Computed values

NH2/NH-terminated β-Si3N4(0001) (6.0 NH2 nm⁻², 6.0 NH nm⁻²), reaction N-Hf(C5H5)(NMe2)2* + NH3 → N-Hf(C5H5)(NH2)(NMe2)* + HNMe2 (co-reactant's ligand exchange; following N-H* + HfCp(NMe2)3 → N-Hf(C5H5)(NMe2)2* + HNMe2; the grafted Hf is bonded to one NH of the surface), lateral cell area of 1.50 nm²
functional: r²SCAN+rVV10
Bader net atomic charge on the reacting Hf atom, transition state: 2.42 e
Bader net atomic charge on the reacting H atom, transition state: 0.49 e